Calculated properties

MoReS4 (Pmma), under uniaxial strain of +3% in the [010] direction | GGA-PBE (remark: doubtful) | density of states within about 0.4 eV of the Fermi level: 0.460 states/eV per atom
wurtzite AlN (P63mc), -0.75% uniaxial strain along [11-20] | rev-vdW-DF2 | energy relative to the unstrained cell: 0.616 meV/atom | uniaxial stress, positive in tension: -2.495 GPa